transition-state theory on r2SCAN+rVV10 run on otherwise uncovered (2×1) Si(001) with SB steps in the rebonded configuration, reaction CH3* + H* → CH4(g) (recombinative desorption) at the two atoms of the upper terrace's last dimer (Ge-CH3 and Ge-H), surface cell area 4.73 nm² (remark: this method missed its lab check on barriers; a higher saddle may lie on the way; other bonds change too; the steps were kept buckled, though a level form with spins is lower in some methods; the surface rearranged as it relaxed) finished: log10[k(400 °C)/s⁻¹] = -2.5, log10[k(600 °C)/s⁻¹] = 1.2, log10[k(800 °C)/s⁻¹] = 3.5, log10[k(1000 °C)/s⁻¹] = 5.1
transition-state theory on r2SCAN+rVV10 run on hydroxylated α-cristobalite SiO2(101) with 4.9 single silanols per nm², reaction O-SiPh(OMe)2* + H2O + H2O → O-SiPh(OH)(OMe)* + MeOH + H2O (co-reactant's ligand exchange; following O-H* + SiPh(OMe)3 → O-SiPh(OMe)2* + MeOH; the grafted Si is bonded to one O of the surface), surface cell area 1.63 nm² (remark: this method missed its lab check on barriers; a higher saddle may lie on the way; the products lie above the transition state) finished: log k (base 10, s⁻¹) referenced to the adsorbed state, T = 100 °C = -5.2, log k (base 10, s⁻¹) referenced to the adsorbed state, T = 200 °C = -1.7, log k (base 10, s⁻¹) referenced to the adsorbed state, T = 300 °C = 0.6, log k (base 10, s⁻¹) referenced to the adsorbed state, T = 400 °C = 2.2
transition-state theory on HSE06-D3(BJ)//r2SCAN+rVV10 run on otherwise H-covered AlN(0001)-2×2 with N adatoms, reaction NH2* + H* → NH3(g) (recombinative desorption) at an adatom and the nearest rest atom (N-H and Al-NH2), 1.00 nm² surface cell (remark: r2SCAN+rVV10 missed its lab check on barriers; the products lie above the transition state) finished: lg(k/s⁻¹) for passage through the transition state at 1100 °C = 5.0, lg(k/s⁻¹) for passage through the transition state at 1350 °C = 6.2, lg(k/s⁻¹) for passage through the transition state at 1600 °C = 7.0
transition-state theory on rev-vdW-DF2//r2SCAN+rVV10 run on H-covered Si(001)-2×1, strained by −3.0% in its plane, reaction Si3H8(g) + H* → SiH3* + Si2H6(g) (exchange with a surface group; the molecule's Si atom gives one of its own H atoms to the leaving group, and takes the surface's) at a surface Si atom, 2.22 nm² cell (remark: not checked against measurements; a higher saddle may lie on the way; a lower path may exist) finished: log k (base 10, s⁻¹) referenced to the adsorbed state, T = 800 °C = 5.0, log k (base 10, s⁻¹) referenced to the adsorbed state, T = 1000 °C = 6.2
transition-state theory on ωB97M-V//r2SCAN+rVV10 run on hydroxylated α-Al2O3(0001), with 5.1 terminal OH and 5.1 bridging OH per nm², reaction O-H* + SiMe3(NMe2) → O-SiMe3* + HNMe2 (first ligand exchange), surface cell area 1.37 nm² (remark: r2SCAN+rVV10 missed its lab check on barriers) finished: log k (base 10, s⁻¹) referenced to the adsorbed state, T = 100 °C = 2.5, log k (base 10, s⁻¹) referenced to the adsorbed state, T = 200 °C = 4.6, log k (base 10, s⁻¹) referenced to the adsorbed state, T = 300 °C = 6.0, log k (base 10, s⁻¹) referenced to the adsorbed state, T = 400 °C = 7.0
transition-state theory on r2SCAN+rVV10 run on NH2/NH-terminated β-Si3N4(0001) (6.0 NH2 nm⁻², 6.0 NH nm⁻²), reaction N-H* + N-SiH(NMe2)2* → (N)2SiH(NMe2)* + HNMe2 (later ligand exchange; following N-H* + SiH(NMe2)3 → N-SiH(NMe2)2* + HNMe2; the grafted Si is bonded to one NH of the surface), surface cell area 1.50 nm² (remark: this method missed its lab check on barriers; a lower path may exist; may be largely strain) finished: log10[k(100 °C)/s⁻¹] = -20.4, log10[k(200 °C)/s⁻¹] = -13.6, log10[k(300 °C)/s⁻¹] = -9.1, log10[k(400 °C)/s⁻¹] = -6.0
transition-state theory on rev-vdW-DF2//r2SCAN+rVV10 run on otherwise H-covered 4H-SiC(000-1) with bilayer steps, reaction SiH3* + H* → SiH2* + H2(g) (elimination from an adsorbed fragment; the group's H leaves with the other site's H) at an atom of a step's edge and the lower terrace's nearest (Si-SiH3 and C-H), 2.62 nm² cell (remark: not checked against measurements) finished: log10[k(1100 °C)/s⁻¹] = 2.0, log10[k(1350 °C)/s⁻¹] = 3.6, log10[k(1600 °C)/s⁻¹] = 4.9
transition-state theory on rev-vdW-DF2//r2SCAN+rVV10 run on Si(001)-2×1 with H background coverage around the reaction site and one As surface atom at the nearest like site not bonded to that site, reaction SiHCl3(g) → SiHCl2* + Cl* (dissociative adsorption) at the two atoms of one dimer (bare Si and bare Si), no As–H bond, A = 2.36 nm² (remark: r2SCAN+rVV10 missed its lab check on barriers) finished: log k (base 10, s⁻¹) referenced to the adsorbed state, T = 800 °C = 10.9, log k (base 10, s⁻¹) referenced to the adsorbed state, T = 1000 °C = 11.0
transition-state theory on HSE06-D3(BJ)//r2SCAN+rVV10 run on chlorinated monoclinic HfO2(-111), with 2.3 terminal Cl and 6.9 bridging Cl per nm², etch step *HfCl2 + *O + HF(g) + H2O(g) → *HfCl2-F + *O-H + H2O(g) (HF splitting its H-F bond over HfCl2 and O, with H2O as the proton's relay), at a site where one Hf atom starts bonded to O at 1.98, O at 2.03, O at 2.06, O at 2.17, O at 2.31, Cl at 2.42, Cl at 2.73 Å, 1.31 nm² cell (remark: not checked against measurements; a barrierless path may exist; a higher saddle may lie on the way; includes the strain of a crowded layer; the products lie above the transition state) finished: common logarithm of the elementary-step rate constant in s⁻¹ at 25 °C, referenced to the adsorbed state = -10.4, common logarithm of the elementary-step rate constant in s⁻¹ at 250 °C, referenced to the adsorbed state = -1.5, common logarithm of the elementary-step rate constant in s⁻¹ at 600 °C, referenced to the adsorbed state = 3.1
transition-state theory on RPBE//r2SCAN+rVV10 run on otherwise clean Ge(001)-2×1, reaction PH2* → PH* + H* (decomposition of an adsorbed fragment; the group's H moves to a surface Ge atom that is two bonds from its site, and its P atom bonds to a surface Ge atom that is two bonds from its site) at the two atoms of one dimer (Ge-PH2 and Ge-H), 2.56 nm² cell (remark: r2SCAN+rVV10 missed its lab check on barriers; a bare dimer is flat rather than buckled in some state; a spin crossing wasn't calculated) finished: log10[k(300 °C)/s⁻¹] = 1.1, log10[k(400 °C)/s⁻¹] = 2.8, log10[k(500 °C)/s⁻¹] = 4.1
transition-state theory on r2SCAN+rVV10 run on Ru(0001) with 6.0×10¹⁴ cm⁻² Cl adsorbed on the terrace, etch step *RuO2Cl + *Cl → RuO2Cl2(g) (the Ru is an adatom, and takes Cl from the terrace), surface unit cell of 1.01 nm² (remark: not checked against measurements; the products lie above the transition state; the saddle may be that of another motion) finished: lg(k/s⁻¹) for passage over the barrier at 25 °C = 11.2, lg(k/s⁻¹) for passage over the barrier at 250 °C = 11.7, lg(k/s⁻¹) for passage over the barrier at 600 °C = 12.0